DFT results

When monoclinic TlCeW₂O₈ (#15) is calculated with r2SCAN+U, the total magnetic moment per atom is 0.00 Bohr magnetons per atom.
We ran r²SCAN on monoclinic Fe₂SbSe₃ (#6) and found that its elastic stiffness constant C44 is 36.7 GPa, its elastic stiffness constant C55 is 49.1 GPa, its elastic stiffness constant C66 is 37.4 GPa, its elastic stiffness constant C15 is 18.1 GPa, its elastic stiffness constant C25 is 3.8 GPa and its elastic stiffness constant C35 is 16.4 GPa.
We ran r²SCAN on Gd2Si2O7 (C2/m) and found that its elastic stiffness constant C11 is 303 GPa, its elastic stiffness constant C12 is 89.9 GPa, its elastic stiffness constant C13 is 108 GPa, its elastic stiffness constant C22 is 189 GPa, its elastic stiffness constant C23 is 118 GPa and its elastic stiffness constant C33 is 188 GPa.
When monoclinic La(NO₃)₃ (#14) is calculated with r2SCAN+rVV10, the average La Bader charge is 2.30 e, the average N Bader charge is 0.90 e and the average O Bader charge is -0.56 e.
We ran r2SCAN+U on monoclinic V₃O₄F₂ (#12) and found that its calculated VBM–CBM gap is 0.63 eV.
We ran r²SCAN on orthorhombic NiCu₃ (#65) and found that its R(450 nm) is 61 %, its R(550 nm) is 65 %, its R(633 nm) is 69 % and its R(650 nm) is 69 %.
When monoclinic FrBaAsSe₄ (#11) is calculated with r2SCAN+rVV10, the formation energy per atom is -1.16 eV atom⁻¹.
When tetragonal Mg₂CrIr₅B₂ (#127) is calculated with r²SCAN, the absolute value of the spin moment μ_S at the Cr site (SOC included) is 2.46 μB.
We ran r²SCAN on monoclinic Na₂BeSiO₄ (#14) and found that its Si 3p orbital occupancy per atom is 0.9, its DOS-weighted average of E − E_VBM over occupied Si 3p states is -3.67 eV, its O 2p orbital occupancy per atom is 5.2 and its DOS-weighted average of E − E_VBM over occupied O 2p states is -2.12 eV.
When tetragonal La₃LuCu₂O₈ (#99) is calculated with r2SCAN+U, the shortest Cu–O bond length is 1.97 Å, the shortest Lu–O bond length is 2.24 Å and the shortest La–O bond length is 2.36 Å.
We ran r²SCAN on cubic Ca₈N (#225) and found that its normalized volume derivative of the magnetic moment, (V/M)(dM/dV) is -1.73 and its incompressibility K is 20.3 GPa.
When orthorhombic Mg₆RhBi₂ (#71) is calculated with r2SCAN+rVV10, the interband imaginary permittivity ε″ at 0.5 eV is 48, the interband imaginary permittivity ε″ at 0.75 eV is 20, the interband imaginary permittivity ε″ at 1 eV is 10, the interband imaginary permittivity ε″ at 1.25 eV is 9.9, the interband imaginary permittivity ε″ at 1.5 eV is 12 and the interband imaginary permittivity ε″ at 2 eV is 10.
We ran r²SCAN on hexagonal La₃TiAs₅ (#193) and found that its La 5d orbital occupancy per atom is 2.0, its La 4f orbital occupancy per atom is 0.2, its occupied La 4f band centre relative to E_F is -1.58 eV, its Ti 3d orbital occupancy per atom is 2.8, its occupied Ti 3d band centre relative to E_F is -2.30 eV and its As 4s orbital occupancy per atom is 1.6.
When orthorhombic Sc₂InAl₂ (#65) is calculated with r²SCAN, the interband imaginary permittivity ε″ at 3 eV is 17 and the interband imaginary permittivity ε″ at 5 eV is 11.
We ran r²SCAN on orthorhombic ordered NiSe₀.₅S₀.₅ (#35) and found that its shortest Ni–S bond length is 2.17 Å and its shortest Ni–Se bond length is 2.33 Å.
We ran r2SCAN + spin-orbit coupling on monoclinic LiWO₃ (#12) and found that its SOC-induced valence-band spin splitting is 0.00 meV, its spin-splitting parameter α of the valence band is 0.00 eV Å, its spin-splitting energy ΔE (CB) is 0.00 meV and its spin-splitting coefficient α_CB is 0.00 eV Å.
We ran r²SCAN on tetragonal NbNi₁₂Ge₃ (#123) and found that its electronic density of states at the Fermi level N(E_F) is 0.22 per eV per atom.
When C8H8AgN3O3 (P-1) is calculated with r2SCAN+rVV10, the B/G is 3.29, the longitudinal speed of sound is 3.71 km/s, the transverse sound velocity is 1.72 km/s, the v_m is 1.94 km/s, the Debye characteristic temperature is 272 K and the κ_L,min is 0.88 W/mK.
When rhombohedral Sr₂La₂CoW₂O₁₂ (#166) is calculated with r2SCAN+U, the principal component of the electric field gradient at the tungsten site is 13.6 ×10²¹ V/m² and the electric field gradient asymmetry η at the tungsten nucleus is 0.00.
When tetragonal Ba₂Mg₄Sn₃Sb (#115) is calculated with r²SCAN, the ω_p is 4.08 eV, the v_F,rms is 10.2 ×10⁵ m/s, the electrical resistivity times electron MFP is 34.5 ×10⁻¹⁶ Ω m², the minimum plasma energy ħω_p is 0.43 eV, the highest plasma frequency ω_p in any direction is 4.99 eV and the product of bulk resistivity and mean free path (ρ_0λ) along the optimal axis is 23.1 ×10⁻¹⁶ Ω m².
We ran r²SCAN on monoclinic Sc₆ZnP₂Se₃ (#12) and found that its L* (CIELAB colour) is 62, its a* value is 5, its b* coordinate in CIELAB colour space is -1 and its C* is 5.
When LaAgGaAl2 (Imm2) is calculated with r²SCAN, the ω_p is 3.99 eV, the v_F,rms is 6.74 ×10⁵ m/s, the electrical resistivity times electron MFP is 22.6 ×10⁻¹⁶ Ω m², the minimum plasma energy ħω_p is 3.14 eV, the highest plasma frequency ω_p in any direction is 4.51 eV and the product of bulk resistivity and mean free path (ρ_0λ) along the optimal axis is 19.2 ×10⁻¹⁶ Ω m².
When Sc2PdGa2 (C2/m) is calculated with r²SCAN, the ω_p is 3.05 eV, the v_F,rms is 3.57 ×10⁵ m/s, the electrical resistivity times electron MFP is 20.8 ×10⁻¹⁶ Ω m², the minimum plasma energy ħω_p is 1.95 eV, the highest plasma frequency ω_p in any direction is 3.93 eV and the product of bulk resistivity and mean free path (ρ_0λ) along the optimal axis is 13.1 ×10⁻¹⁶ Ω m².
When monoclinic Na₃Tl₃AgCl₈ (#12) is calculated with r2SCAN+rVV10, the total magnetic moment per atom is 0.00 Bohr magnetons per atom.
When La2Pd2Bi (P4/mbm) is calculated with r2SCAN+rVV10, the interband imaginary permittivity ε″ at 0.5 eV is 38, the interband imaginary permittivity ε″ at 0.75 eV is 24, the interband imaginary permittivity ε″ at 1 eV is 30, the interband imaginary permittivity ε″ at 1.25 eV is 28, the interband imaginary permittivity ε″ at 1.5 eV is 22 and the interband imaginary permittivity ε″ at 2 eV is 15.
We ran r²SCAN on tetragonal HfRuAl₅ (#123) and found that its avg. Bader vol. (Hf) is 16.4 Å3, its avg. Bader vol. (Ru) is 36.4 Å3 and its avg. Bader vol. (Al) is 12.8 Å3.
We ran r2SCAN + spin-orbit coupling on monoclinic C₄H₄O₄Br₂ (#15) and found that its SOC-induced valence-band spin splitting is 0.00 meV, its spin-splitting parameter α of the valence band is 0.00 eV Å, its spin-splitting energy ΔE (CB) is 0.00 meV and its spin-splitting coefficient α_CB is 0.00 eV Å.
We ran r2SCAN+U on monoclinic SrFe₂O₄ (#11) and found that its electron effective mass along a is 0.89 m_e.
When tetragonal ordered SrTe₀.₅S₀.₅ (#123) is calculated with r2SCAN+rVV10, the principal component of the electric field gradient at the tellurium site is 0.141 ×10²¹ V/m², the electric field gradient asymmetry η at the tellurium nucleus is 0.00 and the principal component of the electric field gradient at the sulfur site is 0.00 ×10²¹ V/m².
When D019 WCo₃ is calculated with r²SCAN, the interband imaginary permittivity ε″ at 3 eV is 32 and the interband imaginary permittivity ε″ at 5 eV is 10.
When Y2IrZn (Fm-3m) is calculated with r²SCAN (remark: metallic, and in good metals electrons carry most of the heat), the B/G is 2.54, the longitudinal speed of sound is 4.23 km/s, the transverse sound velocity is 2.15 km/s, the v_m is 2.41 km/s, the Debye characteristic temperature is 261 K and the κ_L,min is 0.63 W/mK.
When monoclinic Sc₂S₃ (#12) is calculated with r²SCAN, the elastic stiffness constant C44 is 41.4 GPa, the elastic stiffness constant C55 is 42.0 GPa, the elastic stiffness constant C66 is 45.0 GPa, the elastic stiffness constant C15 is -3.9 GPa, the elastic stiffness constant C25 is 6.2 GPa and the elastic stiffness constant C35 is 0.6 GPa.